Computed values

crystal	space group	theory	remark	result
Mn2AuTe6	P21/c	r2SCAN	-	density ρ 7.15 g/cm³; energy relative to the most stable decomposition products 47 meV atom⁻¹; atomisation energy per atom 2.86 eV/atom; DOS at the Fermi level 0.31 per eV per atom
GeSi16Se15S16	P1	vdW-DF3-opt2	-	net spin moment 0.00 Bohr magnetons per atom
Rb2Co3Ga13	Amm2	r2SCAN+rVV10	-	formation energy per atom -0.14 eV/atom
Ti3BO	Pmn2_1	r2SCAN	-	density ρ 4.87 g/cm³; energy relative to the most stable decomposition products 37 meV atom⁻¹; atomisation energy per atom 6.13 eV/atom; DOS at the Fermi level 0.33 per eV per atom
NaGdSi2N4	I-4	r2SCAN	the magnetic order is undecided	largest atomic magnetic moment 6.90 Bohr magnetons; saturation magnetization 0.87 T; E(lowest non-FM order) − E(FM) 0.0 meV per magnetic atom
Bi24V2O41	P222	r2SCAN	-	net spin moment 0.00 Bohr magnetons per atom
LiBeVO4	I-4	r2SCAN+U	-	atomic volume 11.0 Å³ per atom
Ta4W3C6	R3	r2SCAN	-	net spin moment 0.00 Bohr magnetons per atom
TiPt6Sb	R-3m	r2SCAN	-	formation energy per atom -0.52 eV/atom
Ba2ZnHfO5	Imma	HSE06	-	calculated VBM–CBM gap 3.71 eV
LiSn4Se8	R3m	r2SCAN	-	formation energy per atom -0.53 eV/atom
LiCuO	I4/mmm	HSEsol	-	net spin moment 0.00 Bohr magnetons per atom
ScTiRu4AlSi(112) surface	P4/mmm	r2SCAN	-	surface energy 2.21 J/m^2
HfSi2O6(11-1) surface	C2/c	r2SCAN	-	surface energy 1.07 J/m^2
YZrAsS	R3m	PBEsol	-	G 71 GPa; Young's modulus E 175 GPa
Mg3Nb6O11	P-3m1	r2SCAN0	-	formation energy per atom -2.75 eV/atom
AgCdBeAlS4	I-4	r2SCAN+rVV10	-	atomic volume 19.8 Å³ per atom
Ba5W4O15	P6_3/mmc	r2SCAN+rVV10	-	atomic volume 13.9 Å³ per atom
Fe2GaB2	Pmmn	r2SCAN	-	atomic volume 9.4 Å³ per atom
LiSr2CuAs2	P-6m2	r2SCAN+rVV10	-	atomic volume 22.6 Å³ per atom
LaCu16Ga8Al7Te32	P-4	HSEsol	-	calculated VBM–CBM gap 1.64 eV
Fe5Pt4Ge	P4/m	r2SCAN	-	density ρ 13.64 g/cm³; energy relative to the most stable decomposition products 27 meV atom⁻¹; atomisation energy per atom 5.28 eV/atom; DOS at the Fermi level 0.42 per eV per atom
Lu3AlC3	Pnma	r2SCANh	-	atomic volume 14.4 Å³ per atom
RbZr6O12	R-3	r2SCAN	-	net spin moment 0.00 Bohr magnetons per atom